DFT results

Experiment gives unstrained CaAl2O4 (P21/c) a refractive index of 1.643 (at 589 nm). HSE06+BSE predicts that CaAl2O4 (space group P21/m, no. 11) (+2.4% uniaxial strain along [100]) has a BSE refractive index at 589 nm of 1.850.

DFT (PBEsol) gives LaGaSiN (space group P4/nmm) a lowest optical-branch frequency at the BZ center (negative for an imaginary mode) of 73.37 cm⁻¹.

HSE06+BSE predicts that SrMg3O4 (space group Cmmm, no. 65) has a BSE refractive index at 589 nm of 1.904.

LDA (VWN) predicts that BaPdO3 (space group Pm-3m, no. 221) has an average DOS within approximately ±0.2 eV of the Fermi level of 1.151 states/eV per atom.

HSE06+D3(BJ) gives In3GaSe3S (space group Cm) (at 2 GPa) (remark: without LO-TO splitting) an ω_max(Γ) of 308 cm⁻¹.

DFT (PBEsol) gives K2CdBrCl3 (space group Cm, no. 8) (remark: doubtful) a hole effective mass mh* harmonically averaged over directions of 1.511 m_e.

DFT (PBEsol) predicts that BaScSe2 (space group R-3m, no. 166) has a second-order elastic constant C13 of 49.82 GPa, a second-order elastic constant C33 of 106.1 GPa, a second-order elastic constant C44 of 53.43 GPa, an isotropically averaged Drude plasma energy of 3.967 eV, an intraband plasma energy for polarisation parallel to the basal plane of 4.055 eV and a c-axis unscreened plasma energy of 3.785 eV.

rev-vdW-DF2 predicts that RaGa2Br6 (space group R3, no. 146) (remark: doubtful: it includes the strain energy of another functional's geometry) has a formation energy per atom of -1.43 eV atom⁻¹.

r2SCAN meta-GGA predicts that BaNbSbO6 (space group Cm, no. 8) has a low-frequency dielectric constant of 13.0.

r2SCAN+rVV10 predicts that LiTlGeF6 (space group P312) has an average volume per atom of 15.0 A^3/atom.

r2SCAN meta-GGA predicts that BeHgZnTe3 (space group Imm2, no. 44) has a hole effective mass mh* harmonically averaged over directions of 0.208 m_e.

PET-OMat-S (machine-learned potential) gives CrCu4In (space group F-43m, no. 216) a lowest optical-branch frequency at the BZ center (negative for an imaginary mode) of 77.19 cm⁻¹.

optB88-vdW gives CaLaIr2Sn2 (space group P4mm, no. 99) an average DOS within approximately ±0.4 eV of the Fermi level of 0.591 states/eV per atom.

SOGGA11 gives Hf2TiTe6 (space group C2/m, no. 12) (remark: doubtful: it includes the strain energy of another functional's geometry) a formation energy per atom of -0.92 eV atom⁻¹.

HSE06 hybrid DFT predicts that ZrAgIn2 (space group P4/mmm) has a formation energy per atom of -0.31 eV atom⁻¹.

DFT (PBEsol) predicts that Pb3SnSSe3 (space group Cm) has an average volume per atom of 27.2 A^3/atom.